According to HSE06, a neutral native As interstitial in triclinic In2NAs [P1, No. 1] (supercell size: 24 atoms, reference: pure elements) (remark: doubtful: it includes the strain energy of another functional's geometry) has a ΔEf of 2.55 eV.

At the rVV10 level, a Br dopant on a S site (site 1 of 3) in triclinic HfSn3S4Se4 [P1, No. 1] (site fraction 1/12) shows a substitution energy E_sub of -0.73 eV.

According to HSE06, a film with its surfaces parallel to the (110) planes of MgZrPd2 (thickness ≈ 9 Å) has a work function of 3.89 eV.

According to PBEsol, a (100)-oriented surface of tetragonal Ti6C2N [P42/mnm, No. 136] (5.0 Å thick film) has a surface energy of 2.88 J/m2.

At the r2SCAN level, a neutral In vacancy (site 1 of 4) in In4Ga2As5Sb [P1] (24-atom cell) shows an average outward displacement of the defect's nearest neighbors of -0.180 Å and a maximum host-atom displacement Δr_max of 0.293 Å.

According to LDA, trigonal PtSeTe [P3m1, No. 156] has a DOS near EF (about ±0.2 eV) of 0.341 states/eV per atom and an avg. Fermi velocity vF of 5.307 10⁵ m/s.

According to LDA, the (110) surface of half-Heusler TiRhSb [F-43m] (4.3 Å film) has a conduction band minimum below the vacuum level of 4.41 eV.

According to PET-OMat-S (machine-learned potential), rhombohedral SrAu4CuGa2 [R-3m, No. 166] has a lowest q = 0 optical phonon frequency ν_opt (minus sign if imaginary) of 25.20 cm-1.

At the MACE-MPA-0 (machine-learned potential) level, a (0001)-oriented surface of hexagonal MoGe2 [P6222, No. 180] (13.5 Å thick film) shows a surface energy of 1.10 J/m2.

At the PET-OMAD-S (machine-learned potential) level, trigonal Al6As5N [P31m, No. 157] shows a ΔHf of -0.52 eV per atom.

According to HSE12s, a sheet of SrMg2I6 has a computed largest energy gap near the Fermi level of 4.608 eV and a computed gap between the highest occupied and lowest unoccupied levels of 4.608 eV.

According to r²SCAN+rVV10, a (11-20)-oriented surface of trigonal KGeVCl6 [P312, No. 149] (6.5 Å thick film) has a computed E_gap of 1.44 eV.